{"formula": "amorphous SiO2 with 4.1 OH/nm²", "case": "reaction O-H* + SiMe3(NEt2) → O-SiMe3* + HNEt2 (first ligand exchange), 1.45 nm² supercell", "xc": "RPBE//r²SCAN+rVV10", "remark": "r2SCAN+rVV10 missed its lab check on barriers; a higher saddle may lie on the way; one patch of a glass that a learned potential made; the reference surface relaxed to a lower form; the saddle covers only a later part of the step", "activation barrier (from the start of the path) [eV]": 0.87, "transition-state energy (relative to the separated reactants) [eV]": 0.73, "reverse barrier (from the adsorbed products) [eV]": 1.07, "overall barrier (largest rise from any state to a later one, desorption included) [eV]": 0.87}
{"formula": "clean Si(001)-2×1, calculated in a cell of four dimers", "case": "reaction AsH3(g) → AsH2* + H* (dissociative adsorption) at the two atoms of one dimer (bare Si and bare Si), 1.18 nm² cell", "xc": "r²SCAN+rVV10", "remark": "this method missed its lab check on barriers", "activation barrier (from the adsorbed state) [eV]": 0.58, "transition-state energy (relative to the separated reactants) [eV]": -0.42, "reverse barrier [eV]": 2.11}